DFT results

Ni3Cu3Ga2 (Pmmm)
functional: SOGGA11
formation energy: -0.21 eV per atom

CaSn2Te3 (P-3m1)
functional: r²SCAN
mean electron effective mass: 0.19 electron masses

AlScY2O6 (#148)
functional: LDA
calculated band gap: 4.26 eV

Al3In3Se2Te4 (#8), +1% biaxial (001) strain at constant perpendicular cell length
functional: r2SCAN+D3(BJ)
calculated smallest direct gap: 1.565 eV

Zn2CdMgO4 (#65)
functional: PET-OMat-S (machine-learned potential)
lowest optical phonon at the zone centre (negative if imaginary): -105.3 cm⁻¹

Al2CS (#115)
functional: HISS
calculated band gap: 1.62 eV

InCs2Br5 (#123)
functional: LDA
volume: 37.2 Å³ per atom

Pt9Zr2Mg (#123)
functional: SevenNet-l3i5 (machine-learned potential)
volume: 16.4 Å³ per atom